underdense amorphous InGaZnO₄ of density 4.75 g/cm³, interstitial H (charge 0; as H on metal; nearest metals Zn at 1.6 Å, In at 2.1 Å, Zn at 3.2 Å, In at 3.5 Å and Ga at 3.6 Å) / LAK on r2SCAN geometries (remark: not checked against measurements; a learned potential made the glass; the structure isn't a minimum in HSE06; this form is never the stable one in HSE06) / standard deviation σ of the entire In, Ga and H hyperfine pattern in ESR 24.9 mT / standard deviation σ of the entire In, Ga and H hyperfine pattern in ESR after removing the nucleus with the largest contribution 11.4 mT / unpaired-spin participation ratio relative to the cell size (about 170 atoms) 0.046